Calculated properties

At the r2SCAN meta-GGA level, substitutional W on Si sites at the (110) twin boundary of MnP-type NiSi (1 solute atom per 0.68 nm²) (remark: not checked against measurements; the fracture surfaces are metastable) shows a Rice-Wang change in work of separation per solute atom, solute at its most stable site on either fracture surface (negative if embrittling) of -0.13 eV, a work of separation with solute minus that without, per area (solute at the most stable site of either fracture surface) of -0.03 J/m2 and a segregation energy at the free surface for the solute in its preferred site on either fracture surface, zero at a substitutional site in bulk NiSi (negative = segregates) of -1.54 eV.

According to r2SCAN meta-GGA, Al-site Si at the [1-10] symmetric tilt Σ3 (111) grain boundary in CsCl-type RuAl (1 solute atom per 0.62 nm²) (remark: not checked against measurements; the fracture surfaces are metastable) has a Rice-Wang change in work of separation per solute atom, solute at its most stable site on either fracture surface (negative if embrittling) of -0.42 eV, a work of separation with solute minus that without, per area (solute at the most stable site of either fracture surface) of -0.11 J/m2 and a segregation energy at the free surface for the solute in its preferred site on either fracture surface, zero at a substitutional site in bulk RuAl (negative = segregates) of -0.35 eV.

According to r2SCAN meta-GGA, phosphorus solute at the Σ3[1-10](111) symmetrical tilt grain boundary in body-centered cubic molybdenum (1 solute atom per 0.69 nm²) (remark: only its sign was checked against measurements) has a Rice-Wang change in work of separation per solute atom, solute at its most stable site on either fracture surface (negative if embrittling) of -0.73 eV and a work of separation with solute minus that without, per area (solute at the most stable site of either fracture surface) of -0.17 J/m2.

According to r2SCAN meta-GGA, titanium at the coincidence-lattice interface between Mo(110) and bcc Ta(110) (areal solute density 1/0.63 nm⁻², commensurate 9:8 surface cells, θ = 19.5°, ε(Ta) = 1.1%, 1.1%) (remark: this method missed its lab check; an idealized interface, with no sites tried inside the Ta; an atom of the conductor has entered the other material) has an effect of solute on work of separation, per solute atom, Rice-Wang (positive = cohesion-enhancing, negative = embrittling), Mo-side fracture surface carrying the solute of -0.24 eV and a segregation-induced change in ideal work of fracture per unit area, solute ending up on the Mo fracture surface of -0.06 J/m2.

According to r2SCAN meta-GGA, substitutional S on the Sc site at the Al3Sc(111)/Ti(0001) coincidence interface (areal solute density 1/0.87 nm⁻², commensurate 1:4 surface cells, θ = 0°, ε(Ti) = -1.6%, -1.6%) (remark: this method missed its lab check; an idealized interface, with no sites tried inside the Ti; the conductor would break within itself first) has a Rice-Wang strengthening energy per solute atom (positive = strengthening, negative = embrittling), solute remaining on the Al3Sc surface of 0.43 eV and a solute-induced change in the work of separation per unit area, with the solute left on the Al3Sc fracture surface of 0.08 J/m2.

At the DFT (PBEsol) level, Ti at the Σ3 symmetric tilt boundary with (111) boundary plane and [1-10] tilt axis in fcc Rh (1 solute atom per 0.75 nm²) (remark: only its sign in r2SCAN was checked against measurements) shows a Rice-Wang change in work of separation per solute atom, solute at its most stable site on either fracture surface (negative if embrittling) of -0.31 eV.

According to RPBE, sulfur at the Σ13 (510)[001] symmetric tilt boundary of face-centered cubic Cu (1 solute atom per 0.98 nm²) (remark: only its sign in r2SCAN was checked against measurements) has a Rice-Wang change in work of separation per solute atom, solute at its most stable site on either fracture surface (negative if embrittling) of -1.57 eV.

At the r2SCAN meta-GGA level, Ti at the (11-22)[1-100] symmetric tilt grain boundary in hcp Ru (one solute atom per 0.95 nm²) (remark: only its sign was checked against measurements; the host has moments that may be an artifact) shows a change in Griffith work of interfacial separation per solute atom (Rice-Wang, negative if embrittling), solute kept at the site where cleavage finds it of -0.18 eV and a Δ(2γ_int), solute left at its as-cleaved site of -0.03 J/m2.